Calculated properties

At the ensemble Monte Carlo (on r2SCAN's valleys corrected by HSE06) level, Cd₂GaAlSb₂Te₂ in #6 (bands: hse06, direction: fastest, kelvin: 300, field: 100, length: 50) shows a longitudinal electron mobility (∥ E, Monte Carlo) of 2800 cm2/V·s. At the Monte Carlo on r2SCAN's valleys level, LiBeP in #186 (bands: r2scan, direction: fastest, kelvin: 300, field: 100, length: 50) shows a longitudinal electron mobility (∥ E, Monte Carlo) of 280 cm2/V·s. At the Monte Carlo on r2SCAN's valleys level, BeAlAsTe in R3m (bands: r2scan, direction: fastest, kelvin: 300, field: 100, length: 50) shows a longitudinal electron mobility (∥ E, Monte Carlo) of 320 cm2/V·s. At the ensemble Monte Carlo (on r2SCAN's valleys corrected by HSE06) level, Li₃CdGeP₃ in #9 (bands: hse06, direction: fastest, kelvin: 300, field: 100, length: 50) (remark: with couplings borrowed from higher states) shows a longitudinal electron mobility (∥ E, Monte Carlo) of 210 cm2/V·s.